r2SCAN+rVV10 gives perovskite SrTiO3 with 3 Ba for Sr in 4 formula units (lowest arrangement found, (111) film at -2% biaxial strain, space group Pm) (remark: not checked against measurements; for one orientation of the dopants) an average bond length at the Ba sites of 2.789 Å, a shortest Ba bond length of 2.745 Å, an effective co-ordination number of barium of 11.9, a maximum displacement of barium atoms from their ideal sites of 0.07 Å, an average bond length at the Sr sites of 2.752 Å and a shortest Sr bond length of 2.704 Å.
r2SCAN+rVV10 predicts that perovskite (SrTiO3)_4 containing 3 substitutional Ba at Sr positions (lowest arrangement found, (001) film clamped to the lattice of SrRuO3, space group P4mm) (remark: not checked against measurements; for one orientation of the dopants) has an average bond length at the Ba sites of 2.806 Å, a shortest Ba bond length of 2.753 Å, an effective co-ordination number of barium of 11.8, a maximum displacement of barium atoms from their ideal sites of 0.10 Å, an average bond length at the Sr sites of 2.770 Å and a shortest Sr bond length of 2.693 Å.
r2SCAN+rVV10 predicts that the perovskite compound BaZrO3 (coherently strained (111) film, biaxial ε∥ = -2%, P-1 symmetry) (remark: not checked against measurements; its symmetry isn't settled) has an average bond length at the Ba sites of 2.920 Å, a shortest Ba bond length of 2.805 Å, an effective co-ordination number of barium of 11.5, a maximum displacement of barium atoms from their ideal sites of 0.01 Å, an average bond length at the Zr sites of 2.085 Å and a shortest Zr bond length of 2.082 Å.
r2SCAN+rVV10 predicts that perovskite BaTiO3 with 1 Y for Ti and 1 Ta for Ti in 8 formula units (lowest arrangement found, stress-free, space group Cm) (remark: not checked against measurements) has an average bond length at the Ba sites of 2.873 Å, a shortest Ba bond length of 2.762 Å, an effective co-ordination number of barium of 11.7, a maximum displacement of barium atoms from their ideal sites of 0.16 Å, an average bond length at the Ti sites of 1.921 Å and a shortest Ti bond length of 1.797 Å.